Calculated properties

Calculations on Pb on the Hg site (PbHg) in metacinnabar (mercuric sulfide) (sublattice concentration 1/16) with AM05 yield a substitution energy of -0.13 eV.

With DFT (PBEsol), we obtain for In on the Ga site (InGa) in La2Ni3Ga2 in No. 11 (sublattice concentration 1/8) a substitution energy of 0.56 eV.

Calculations on Ag on the Rh site (AgRh) in Ca2RhNiGe2 in No. 115 (sublattice concentration 1/4) with SevenNet-0 (machine-learned potential) yield a substitution energy of 1.73 eV.

Calculations on O on the S site (OS) (5-fold site) in Sc3S4 in No. 2 (sublattice concentration 1/16) with DFT (PBEsol) yield a substitution energy of -1.28 eV.

Calculations on B substituting for C (next to 3 Si and 1 Ti) in NbTi2SiC4 in P3m1 (1 in 16) with r2SCAN+SOC (remark: doubtful: it includes the strain energy of another functional's geometry) yield a substitution energy of 0.91 eV.

Calculations on Al substituting for Ni in RhNiP in P4/nmm (1 in 8) with DFT (PBEsol) yield a substitution energy of 1.73 eV.

Calculations on Na on the Ti site (NaTi) in L12 titanium trialuminide in No. 221 (sublattice concentration 1/8) with DFT (PBEsol) yield a substitution energy of 1.91 eV.

With hybrid DFT (HSE06), we obtain for Al on the Hg site (AlHg) (site 1 of 2) in Cd4Hg2SSe5 in No. 146 (sublattice concentration 1/4) (remark: doubtful: it includes the strain energy of another functional's geometry) a substitution energy of -0.63 eV.